1. Ni2Si [Pnma], interstitial Os atom (Os_i): PBEsol on r2SCAN geometries (remark: not checked against measurements; it pushes an atom of Ni off its site) dissolution energy of Os, referenced to bulk Os 3.87 eV
2. gas-phase dissociation Hf(NHtBu)(OMe)3 → Hf(NHtBu)(OMe)2 + OCH3: r2SCAN-D4//ωB97X-D3(BJ) (remark: not checked against measurements) energy required to break the bond at T = 0 K 4.88 eV
3. BP:C (F-43m, N_C = 6.7×10²⁰ cm⁻³, 1.56% of P sites), periodic neutral impurities, r2SCAN lattice of the undoped host, spin-orbit coupling neglected: HSE06 on r2SCAN geometries (remark: not checked against measurements) E_VBM − EF (pristine host, rigid bands, equal hole concentration) 0.228 eV, rigid-band density of states at the Fermi level of the undoped host at the same hole concentration 4.5e+21 per eV per cm³
4. hydroxylated wurtzite ZnO(0001), with 5.6 bridging OH per nm², surface O atom (bonded to Zn, and to C of the adsorbate; accepting an H bond from O; 0.7 Å above the adsorbate-free surface's top heavy atom) beside intact adsorbed Mo(CO)6, coverage 0.92 per nm²: HSE06 ΔSCF on r2SCAN+rVV10 geometries (remark: its lab check passed, but had no case like this; the slab has an unscreened polarization field; the slab's own field lowers the top's lines by roughly 0.2 eV against the substrate's; a bond of the surface opens) BE(O 1s) relative to E_vac of the surface prior to adsorption (single-line experimental calibration) 534.17 eV, binding energy offset of the oxygen 1s photoemission peak from the substrate's own peak 1.06 eV
5. RhSi [Pnma], dissolved Sn, rich limits set by the pure elements or spontaneous vacancies, ignoring other compounds: RPBE on r2SCAN geometries (remark: not checked against measurements) equilibrium Ea for interstitial diffusion from the ground-state site, Rh-rich 5.60 eV, equilibrium Ea for interstitial diffusion from the ground-state site, Si-rich 4.02 eV
6. α-quartz SiO2(10-10) with 7.6 vicinal silanols per 100 Å², etch step (*O)3Si(OH) + H2O(g) + H2O(g) → (*O)2Si(OH)2 + *OH + H2O(g) (H2O breaking the Si-O back bond, with a second H2O as the proton's relay), 1.31 nm² surface cell: rev-vdW-DF2//r2SCAN+rVV10 (remark: r2SCAN+rVV10 missed its lab check on barriers; a lower path may exist) intrinsic activation barrier (referenced to the adsorbed reactants) 2.40 eV, energy of the transition state with respect to the infinitely separated reactants 1.18 eV, backward activation energy Ea,b (adsorbed products as reference) 0.17 eV
7. N on Si's site with added H near the interface of SiO2 on Si(001) (model 2), 0.8 Å into the amorphous SiO2 from interface 1: TASK (remark: one site in one model; a metastable level in HSE06; includes a wider rearrangement of the stack; the same calculation in HSE06 missed its lab check) E(-1/-2) − EV, with EV of Si 0.92 eV
8. SiC [P63mc], B interstitial at the Si core of the vacancy-type Frank partial, 4H, 1/4[0001] Burgers vector, ⟨11-20⟩ line, (0001) fault, lowest core configuration found, one defect per 12.3 Å of dislocation line: HSE06 on r2SCAN geometries (remark: not checked against measurements) ground-state charge of the core-segregated defect with EF at the middle of the band gap 1 e, thermodynamically stable defect charge state in bulk, midgap Fermi level 1 e, +2/+1 charge-state transition energy at the dislocation core, referenced to the bulk valence band edge 0.69 eV, +1/0 charge-state transition energy at the dislocation core, referenced to the bulk valence band edge 1.93 eV, 0/-2 charge-state transition energy at the dislocation core, referenced to the bulk valence band edge 1.96 eV, +3/+2 charge-state transition energy in the bulk crystal, away from the dislocation, referenced to the bulk valence band edge 1.02 eV
9. Zn4SeS3 [P-43m], Zn-site Re (Re_Zn), ordered alloy: HSE (remark: spin-orbit coupling matters here, and is left out; less sure for a partly filled d or f shell; the host's gap may be too narrow) double donor level (2+/+) above Ev 0.68 eV, double donor level (2+/+) below Ec 2.36 eV, donor level (+/0) above Ev 1.86 eV, donor level (+/0) below Ec 1.18 eV
10. Si on Hf's site near the interface of monoclinic HfO2(001) on amorphous SiO2, 1.3 Å into monoclinic HfO2 from interface 1, site bonded to 7 O: HSE (remark: one site in one model; a metastable level; involves a charge at which the stack's own anions bond to each other; this method missed its lab check) (+2/+1) charge transition level above the VBM of monoclinic HfO2 1.45 eV, energy of the monoclinic HfO2 CBM above the (+2/+1) defect transition level 4.23 eV, Et − Ev (+2/+1), a-SiO2 2.00 eV, E_CBM(a-SiO2) − ε(+2/+1) 5.48 eV
11. interstitial F in a non-crystalline In-Ga-Zn mixed oxide (In:Ga:Zn = 10:1:1 by moles of metal), mean over 3 sites with 2 In + 1 Zn around the defect's anion: HSE (remark: a learned potential made the glass; not checked against measurements; a lower hop is often missed; one hop doesn't show how mobile it is; the sites that gave a value needn't be typical) lowest energy barrier for one F jump between sites at charge state -1 1.00 eV
12. amorphous indium gallium zinc oxide with an atomic ratio of In:Ga:Zn = 3:2:1, Ga atom (bonded to 4 O; to 6 O without the defect; 2.55 Å from the defect) at an O vacancy (charge 0; the missing O was bonded to 1 In, 2 Ga and 1 Zn; nearest metals Ga at 1.8 Å, In at 1.8 Å, Zn at 2.5 Å, Ga at 2.5 Å and Ga at 3.5 Å): HSE06 on r2SCAN geometries (remark: such values missed their lab check; a learned potential made the glass) ⁷¹Ga quadrupole coupling constant (C_Q) -20.4 MHz
13. pristine Au(111), ordered monolayer of the carboxylic acid C11H5F17O2 (R-COOH → RCOO* + ½ H2, R = 1H,1H,2H,2H-perfluorodecyl), Γ = 2.75 molecules nm⁻², 1/cell: optB88-vdW on rev-vdW-DF2 geometries (remark: not checked against measurements; noisy by about 0.05 eV; without the herringbone reconstruction) work function Φ of the uncoated substrate 5.49 eV
14. wurtzite Al0.67Sc0.33N(0001) film sandwiched between Ti-terminated TiN(111) electrodes under short-circuit conditions, 8 cation planes thick, ordered alloy with zigzag chains of the rarer cation, rock-salt TiN strained to fit the film, abrupt single-domain model, with 1/3 N removed and 1/3 O added for each outermost cation at its top interface: TASK on r2SCAN+rVV10 geometries (remark: not checked against measurements; the electrode is strained by up to 5.6%; such voltages were far off in lab checks, mostly with the wrong sign) V_built-in (top-electrode minus bottom-electrode electron barrier, zero electric displacement) -0.64 V
15. pristine W(110), C atom (bonded to 2 O and C, and to W of the surface) of intact adsorbed CF3COOH, surface coverage 0.88 nm⁻²: PBEsol ΔSCF on r2SCAN+rVV10 geometries (remark: not checked against measurements) C 1s binding energy shift with respect to C bound to 2 O and another C in gaseous CF3COOH (adsorbate-free surface's work function added) -4.38 eV
16. ZrSi2 [Cmcm], vacancy-mediated migration of Ni, Si-site substitution with a V_Si partner, c < a < b setting: optB86b-vdW on r2SCAN geometries (remark: not checked against measurements) solute–vacancy binding energy (positive = attractive) -0.39 eV